{"formula": "SnAgKF6", "sg": "F-43m, No. 216", "xc": "DFT-PBE", "volume [Å³ per atom]": 19.5}
{"formula": "Pt6MoNb", "sg": "P-6m2, No. 187", "case": "uniaxial strain ∥ [0001]: +2%", "xc": "rev-vdW-DF2", "density of states within about 0.2 eV of the Fermi level [states/eV per atom]": 0.587, "energy relative to the unstrained cell [meV/atom]": 6.320, "uniaxial stress, positive in tension [GPa]": 6.480}
{"formula": "fluorite-type CoSi2", "sg": "Fm-3m", "xc": "DFT (LDA)", "bulk modulus [GPa]": 202, "experiment": "CoSi2 (Fm-3m): bulk modulus 158 GPa (298 K, 660 A film on Si(100), from fitted C11 and C12, Brillouin scattering)"}
{"formula": "NiPtTe2", "sg": "R3m, No. 160", "case": "+1.5% (0001) biaxial strain", "xc": "PBE+D3(BJ)", "density of states within about 0.2 eV of the Fermi level [states/eV per atom]": 0.530, "mean Fermi velocity [10⁵ m/s]": 6.875, "energy relative to the unstrained cell [meV/atom]": 4.585, "mean in-plane stress, positive in tension [GPa]": 2.393}
{"formula": "Ni2Pd3Co", "sg": "Fd-3m, No. 227", "xc": "DFT-PBE", "magnetic moment [μB per atom]": 0.65}
{"formula": "Sn3FeRbO8", "sg": "Cm, No. 8", "xc": "PBE+U", "lattice constant a [Å]": 14.94, "lattice constant b [Å]": 3.217, "lattice constant c [Å]": 10.58, "β of the conventional cell [°]": 134.5}
{"formula": "InSc2N3", "sg": "P-3m1, No. 164", "xc": "r²SCAN+D3(BJ)", "volume [Å³ per atom]": 11.7}
{"formula": "alpha-gallium(III) nitride", "case": "uniaxial strain ∥ [11-20]: +1%", "xc": "DFT-PBE", "lattice constant a [Å]": 3.220, "lattice constant c [Å]": 5.236, "density [g/cm³]": 5.878, "mean distance to the nearest neighbour [Å]": 1.969, "shortest distance from Ga to its first shell of neighbours [Å]": 1.969, "longest distance from Ga to its first shell of neighbours [Å]": 1.977, "experiment": "unstrained GaN (hexagonal, P63mc): a = 3.189, c = 5.186 Å; unstrained GaN (wurtzite, P63mc): density 6.15 g/cm³ (300 K)"}
{"formula": "Fe3InNa4O8", "sg": "C2/m, No. 12", "xc": "PBE+U", "magnetic moment [μB per atom]": 0.31}
{"formula": "NbWMoS6", "sg": "Cm", "xc": "GFN1-xTB (tight binding)", "volume [Å³ per atom]": 16.7}
{"formula": "SnGe", "sg": "Imm2, No. 44", "case": "+2% (010) biaxial strain", "xc": "DFT (LDA)", "remark": "doubtful", "density of states within about 0.2 eV of the Fermi level [states/eV per atom]": 0.139}
{"formula": "tetragonal barium titanium oxide", "sg": "P4mm, No. 99", "case": "+1% (001) biaxial strain", "xc": "DFT-PBEsol", "computed smallest direct gap [eV]": 2.094, "experiment": "unstrained BaTiO3 (tetragonal, P4mm): smallest direct gap 3.05 eV (single crystal, 298 K, from k^2 extrapolation, optical absorption edge)"}
{"formula": "Mo3SnSe8", "sg": "Imm2, No. 44", "xc": "PBE+D3(BJ)", "density of states within about 0.4 eV of the Fermi level [states/eV per atom]": 0.262}
{"formula": "MnCrO3", "sg": "R-3, No. 148", "xc": "RPBE", "density of states within about 0.2 eV of the Fermi level [states/eV per atom]": 0.555, "spin polarisation near the Fermi level [%]": 92.28, "largest spin moment on one atom [μB]": 3.518}
{"formula": "zinc-blende aluminium phosphide", "xc": "DFT-PBEsol", "computed smallest direct gap [eV]": 2.979, "experiment": "smallest direct gap 3.58 eV (zincblende, 300 K)"}
{"formula": "lonsdaleite-type elemental tin", "xc": "GFN1-xTB (tight binding)", "elastic constant C44 [GPa]": 17.83}